Calculated properties

Q: What does PBEsol+DMFT give for the (100) surface of BaMnP (P4/nmm) (7.5 Å film)?
A: The maximum long-time d-shell magnetic moment in the paramagnetic phase is 2.630 μ_B and the maximum short-time (τ = 0) d-shell moment is 2.972 μ_B.

Task: estimate the PBEsol+DMFT result for AgCl6CsRu (P312).
Answer: maximum long-time d-shell magnetic moment in the paramagnetic phase 1.723 μ_B and maximum short-time (τ = 0) d-shell moment 2.104 μ_B

Task: estimate the PBEsol+DMFT result for Fe3Co3Pd (I4mm).
Answer: maximum long-time d-shell magnetic moment in the paramagnetic phase 2.517 μ_B and maximum short-time (τ = 0) d-shell moment 2.755 μ_B

Task: estimate the PBEsol+DMFT result for monoclinic Co2NiSe4 (C2/m).
Answer: maximum long-time d-shell magnetic moment in the paramagnetic phase 0.238 μ_B, maximum short-time (τ = 0) d-shell moment 1.376 μ_B and quasiparticle mass renormalization 1.435

Task: estimate the PBEsol+DMFT result for Rb substituting for Ba in BaMgLaRuO6 (I-4) (1 in 4) (remark: not the ground state).
Answer: maximum long-time d-shell magnetic moment in the paramagnetic phase 2.093 μ_B and maximum short-time (τ = 0) d-shell moment 2.491 μ_B

Task: estimate the PBEsol+DMFT result for the (010) surface of Nb2NiAs (P21/m) (5.4 Å film).
Answer: maximum long-time d-shell magnetic moment in the paramagnetic phase 0.193 μ_B, maximum short-time (τ = 0) d-shell moment 1.800 μ_B and quasiparticle mass renormalization 1.212

Q: What does PBEsol+DMFT give for a Pd-for-Ni substitution in Fe2Ir9Ni (P4/mmm) (substituted fraction x = 1/4)?
A: The maximum long-time d-shell magnetic moment in the paramagnetic phase is 0.811 μ_B and the maximum short-time (τ = 0) d-shell moment is 2.037 μ_B.

Task: estimate the PBEsol+DMFT result for Co2IrPt (R-3m).
Answer: maximum long-time d-shell magnetic moment in the paramagnetic phase 0.929 μ_B, maximum short-time (τ = 0) d-shell moment 1.691 μ_B and quasiparticle mass renormalization 2.123

Task: estimate the PBEsol+DMFT result for a Bi-for-Ni substitution in wolframite-type NiO4W (substituted fraction x = 1/4) (remark: not the ground state).
Answer: maximum long-time d-shell magnetic moment in the paramagnetic phase 1.875 μ_B and maximum short-time (τ = 0) d-shell moment 1.915 μ_B

Q: What does PBEsol+DMFT give for S8TaVW2 (P3m1)?
A: The maximum long-time d-shell magnetic moment in the paramagnetic phase is 0.581 μ_B and the maximum short-time (τ = 0) d-shell moment is 1.852 μ_B.

Task: estimate the PBEsol+DMFT result for a CrHf2Si2(100) slab (P4/mbm) (12.8-Å-thick slab).
Answer: maximum long-time d-shell magnetic moment in the paramagnetic phase 2.790 μ_B and maximum short-time (τ = 0) d-shell moment 3.243 μ_B

Task: estimate the PBEsol+DMFT result for HMnCl3 (P-1) (remark: not the ground state).
Answer: maximum long-time d-shell magnetic moment in the paramagnetic phase 4.869 μ_B and maximum short-time (τ = 0) d-shell moment 4.881 μ_B

Task: estimate the PBEsol+DMFT result for CoCuHf2 (P4/mmm).
Answer: maximum long-time d-shell magnetic moment in the paramagnetic phase 0.426 μ_B, maximum short-time (τ = 0) d-shell moment 1.489 μ_B and quasiparticle mass renormalization 1.331

Q: What does PBEsol+DMFT give for MoNbS3Se (P1)?
A: The maximum long-time d-shell magnetic moment in the paramagnetic phase is 0.145 μ_B, the maximum short-time (τ = 0) d-shell moment is 1.753 μ_B and the quasiparticle mass renormalization is 1.111.

Task: estimate the PBEsol+DMFT result for a GeMn2(10-10) slab (P63/mmc) (3.6-Å-thick slab).
Answer: maximum long-time d-shell magnetic moment in the paramagnetic phase 3.468 μ_B and maximum short-time (τ = 0) d-shell moment 3.631 μ_B

Q: What does PBEsol+DMFT give for O5Sr2Ti2 (P4/mmm)?
A: The maximum long-time d-shell magnetic moment in the paramagnetic phase is 0.176 μ_B and the maximum short-time (τ = 0) d-shell moment is 1.316 μ_B.